Computed values

crystal	symmetry	system	functional	remark	result	experiment
ZrNbCAs	P6₃mc, no. 186	-	r²SCAN	-	ρ 7.357 g/cc; average distance from each atom to its closest neighbor 2.376 Å	-
VRe₂	Fd3̄m, no. 227	-	PBEsol	-	ρ 15.29 g/cc; average distance from each atom to its closest neighbor 2.679 Å; lattice parameter a 7.165 Å; ⟨d⟩ from the Re site to its 6 NNs 2.533 Å	-
Ti₁₅Ru	Pm3̄m, no. 221	-	r²SCAN	-	ρ 5.029 g/cc; average distance from each atom to its closest neighbor 2.711 Å; lattice parameter a 6.467 Å; mean first-shell distance at the Ti site 2.936 Å	-
ScBi2O4Cl	P4/mmm	-	PBEsol	-	ρ 7.579 g/cc; average distance from each atom to its closest neighbor 2.348 Å; lattice parameter a 3.752 Å; c-axis lattice parameter 8.754 Å; ⟨d⟩ from the Sc site to its 8 NNs 2.262 Å	-
InGeP	P3m1, no. 156	-	r²SCAN	-	ρ 4.870 g/cc; average distance from each atom to its closest neighbor 2.470 Å; lattice parameter a 4.114 Å; c-axis lattice parameter 10.16 Å; ⟨d⟩ from the In site to its 4 NNs 2.557 Å	-
Fe₃CoPt₂	C2/m, no. 12	-	PBEsol	-	ρ 13.57 g/cc; average distance from each atom to its closest neighbor 2.565 Å; lattice parameter a 8.202 Å; length of lattice vector b 3.713 Å; c-axis lattice parameter 5.211 Å; cell angle beta (conventional cell) 108.0 degrees	-
Zn2In2GaGe	P-1	P-1 order with 67% unlike pairs	r²SCAN	-	ρ 7.005 g/cc; average distance from each atom to its closest neighbor 2.673 Å; lattice parameter a 5.495 Å; length of lattice vector b 6.356 Å; c-axis lattice parameter 7.464 Å	-
SnZnSSe	Pmmn, no. 59	-	PBEsol	-	ρ 5.758 g/cc; average distance from each atom to its closest neighbor 2.587 Å; lattice parameter a 3.809 Å; length of lattice vector b 5.596 Å; c-axis lattice parameter 7.987 Å; ⟨d⟩ from the Zn site to its 6 NNs 2.647 Å	-
NbMnPt₄Al₂	P4/mmm, no. 123	-	PBEsol	not the ground state	ρ 13.80 g/cc; average distance from each atom to its closest neighbor 2.704 Å; lattice parameter a 3.961 Å; c-axis lattice parameter 7.528 Å; ⟨d⟩ from the Nb site to its 12 NNs 2.794 Å	-
SrTaAsO₆	P312, no. 149	-	HSE06	-	ρ 5.982 g/cc; average distance from each atom to its closest neighbor 1.935 Å; lattice parameter a 5.124 Å; c-axis lattice parameter 5.366 Å; ⟨d⟩ from the As site to its 6 NNs 1.839 Å	-
Pt₇Ge	Fm3̄m, no. 225	+1% axial strain in the [110] direction	r²SCAN	-	ρ 19.48 g/cc; average distance from each atom to its closest neighbor 2.776 Å; minimum distance from Ge to its nearest neighbors 2.776 Å; maximum first-shell Ge–neighbour separation r_max 2.814 Å; mean strain normal to the load axis -0.420 %	-
Sc2Al3BN6	R3	-	PBEsol	-	ρ 3.475 g/cc; average distance from each atom to its closest neighbor 1.804 Å; lattice parameter a 5.479 Å; c-axis lattice parameter 14.65 Å; ⟨d⟩ from the Sc site to its 4 NNs 2.083 Å	-
Fe₂Ir₅	Immm, no. 71	-	PBEsol	not the ground state	ρ 19.25 g/cc; average distance from each atom to its closest neighbor 2.621 Å; lattice parameter a 2.675 Å; length of lattice vector b 3.721 Å; c-axis lattice parameter 18.59 Å; ⟨d⟩ from the Ir site to its 12 NNs 2.657 Å	-
Ag₂HgSiSeTe₃	Cm, no. 8	Cm ordered phase, 50% dissimilar pairs	r²SCAN	-	ρ 6.159 g/cc; average distance from each atom to its closest neighbor 2.564 Å; lattice parameter a 12.90 Å; length of lattice vector b 8.666 Å; c-axis lattice parameter 8.739 Å; cell angle beta (conventional cell) 90.31 degrees	-
WRuCu	I4mm, no. 107	-	r²SCAN	-	ρ 14.01 g/cc; average distance from each atom to its closest neighbor 2.617 Å; lattice parameter a 3.136 Å; c-axis lattice parameter 8.400 Å; ⟨d⟩ from the W site to its 10 NNs 2.658 Å	-
Cu₂ZnO₃	P3̄m1, no. 164	-	r²SCAN	-	ρ 7.056 g/cc; average distance from each atom to its closest neighbor 2.108 Å; lattice parameter a 2.992 Å; c-axis lattice parameter 7.301 Å; ⟨d⟩ from the Cu site to its 6 NNs 2.111 Å	-
Cd₂GeSiN₄	I4̄, no. 82	-	r²SCAN	-	ρ 6.361 g/cc; average distance from each atom to its closest neighbor 1.896 Å; lattice parameter a 4.872 Å; c-axis lattice parameter 8.393 Å; ⟨d⟩ from the Cd site to its 4 NNs 2.279 Å	-
AmO₂	Fm3̄m, no. 225	+2.25% biaxial strain parallel to (001)	PBEsol	-	ρ 11.72 g/cc; average distance from each atom to its closest neighbor 2.331 Å; minimum distance from O to its nearest neighbors 2.331 Å; maximum first-shell O–neighbour separation r_max 2.331 Å; ε⊥ (normal to the (001) plane) -1.449 %	unstrained AmO2 (cubic, Fm-3m): density = 11.68 g/cm³ (298 K)
C₇H₄Cl₂Se	P2₁/m, no. 11	-	r2SCAN+D3(BJ)	-	ρ 2.102 g/cc; average distance from each atom to its closest neighbor 1.297 Å; lattice parameter a 3.899 Å; length of lattice vector b 12.75 Å; c-axis lattice parameter 7.569 Å; cell angle beta (conventional cell) 92.44 degrees	-
WRu₆Ti₅	Cmmm, no. 65	-	r²SCAN	-	ρ 9.849 g/cc; average distance from each atom to its closest neighbor 2.655 Å; lattice parameter a 4.342 Å; length of lattice vector b 13.02 Å; c-axis lattice parameter 6.139 Å; ⟨d⟩ from the Ti site to its 8 NNs 2.658 Å	-
PtNi₄Zn	Cmmm, no. 65	AFM stacking of FM (001) layers	PBEsol	-	ρ 11.85 g/cc; average distance from each atom to its closest neighbor 2.467 Å	-
Y₂CrAlO₆	P4/mmm, no. 123	-	HSE06	not the ground state	ρ 5.636 g/cc; average distance from each atom to its closest neighbor 2.001 Å; lattice parameter a 5.268 Å; c-axis lattice parameter 3.746 Å; ⟨d⟩ from the Y site to its 12 NNs 2.639 Å	-
MoRu₂Co	Cmcm, no. 63	-	PBEsol	-	ρ 11.49 g/cc; average distance from each atom to its closest neighbor 2.598 Å; lattice parameter a 5.325 Å; length of lattice vector b 9.150 Å; c-axis lattice parameter 4.234 Å; ⟨d⟩ from the Ru site to its 12 NNs 2.633 Å	-
Au₈Pb₂Sb	C2/m, no. 12	-	r²SCAN	-	ρ 15.00 g/cc; average distance from each atom to its closest neighbor 2.833 Å; lattice parameter a 7.821 Å; length of lattice vector b 13.50 Å; c-axis lattice parameter 5.842 Å; cell angle beta (conventional cell) 130.7 degrees	-
Pt₃Al₅	Cmmm, no. 65	-	r²SCAN	-	ρ 10.27 g/cc; average distance from each atom to its closest neighbor 2.642 Å; lattice parameter a 7.369 Å; length of lattice vector b 8.069 Å; c-axis lattice parameter 3.918 Å; ⟨d⟩ from the Al site to its 12 NNs 2.746 Å	-
PbZn₂O₃	Immm, no. 71	-	PBEsol	-	ρ 8.536 g/cc; average distance from each atom to its closest neighbor 2.122 Å; lattice parameter a 3.355 Å; length of lattice vector b 4.244 Å; c-axis lattice parameter 10.55 Å; ⟨d⟩ from the Pb site to its 8 NNs 2.707 Å	-
Rh₃Ni₃Ru₂Al₈	P4/mmm, no. 123	P4/mmm ordered phase, 67% dissimilar pairs	r²SCAN	-	ρ 7.375 g/cc; average distance from each atom to its closest neighbor 2.540 Å; lattice parameter a 4.152 Å; c-axis lattice parameter 11.79 Å	-
GaAl₄BP₆	P3m1, no. 156	-	r²SCAN	-	ρ 2.723 g/cc; average distance from each atom to its closest neighbor 2.263 Å; lattice parameter a 3.769 Å; c-axis lattice parameter 18.56 Å; mean first-shell distance at the P site 2.311 Å	-
TiNi₃	P2₁/m, no. 11	-	r²SCAN	-	ρ 8.093 g/cc; average distance from each atom to its closest neighbor 2.487 Å; lattice parameter a 4.436 Å; length of lattice vector b 5.050 Å; c-axis lattice parameter 8.349 Å; cell angle beta (conventional cell) 100.6 degrees	-
YCr₃Ni₂	P6/mmm, no. 191	-	PBEsol	-	ρ 7.344 g/cc; average distance from each atom to its closest neighbor 2.478 Å; lattice parameter a 4.742 Å; c-axis lattice parameter 4.207 Å; ⟨d⟩ from the Cr site to its 8 NNs 2.440 Å	-
AgCdSeF	P4/nmm, no. 129	-	r²SCAN	-	ρ 7.449 g/cc; average distance from each atom to its closest neighbor 2.574 Å; lattice parameter a 3.909 Å; c-axis lattice parameter 9.287 Å; ⟨d⟩ from the Cd site to its 4 NNs 2.368 Å	-
SrRu2Sn2	I4/mmm	-	r²SCAN	-	ρ 7.634 g/cc; average distance from each atom to its closest neighbor 2.785 Å; lattice parameter a 4.595 Å; c-axis lattice parameter 10.86 Å; ⟨d⟩ from the Sn site to its 4 NNs 2.592 Å	-